Calculated properties

[DFT (r2SCAN)] Si dangling bond with N, N, O back bonds plus an extra SH, near the interface of Si₄O₅N₂ and Si(001), z = 4.1 Å into amorphous Si₄O₅N₂, with z = 0 at interface 1 (remark: one site in one model; the site was built around H, so may be tight; a lower structure may be missing; not checked against measurements): SH binding energy (positive = bound) vs. the free radical, charge state 0 before and after = 1.22 eV, energy released on binding a free SH radical, EF at the VBM of Si = 1.22 eV, E_bind (gas-phase SH radical reference, >0 = bound), EF at midgap of Si = 1.22 eV, E_bind (gas-phase SH radical reference, >0 = bound), EF = E_CBM of Si = 1.22 eV